[HSE] Be2MgCs2S4 [C2/m]: calculated band gap = 3.80 eV
[r²SCAN+rVV10] In2ScSe4 [R-3m]: calculated band gap = 0.00 eV
[HSE] SnZrMn2O6 [R3]: calculated band gap = 3.71 eV
[HSE] ordered Hg0.5Zn0.5Te [Pna21]: calculated band gap = 1.09 eV
[r²SCAN+U] Ti5LaBa4O15 [C2/m]: calculated band gap = 0.00 eV
[HSE] BaSbF6 [C2/m]: calculated band gap = 1.67 eV
[HSE] TbPuPBr2 [P3m1] (remark: 4f levels left out): calculated band gap = 0.00 eV
[HSE] PaCsPo3 [Pm-3m]: calculated band gap = 0.62 eV
[HSE] Li2MnVP2O10H2 [P-1]: calculated band gap = 2.74 eV
[HSE] SnUO [P4/nmm]: calculated band gap = 0.00 eV
[HSE] Ta3NpCs2O12 [R-3m]: calculated band gap = 2.45 eV
[HSE] Cr2Ti7O17 [P-1]: calculated band gap = 2.79 eV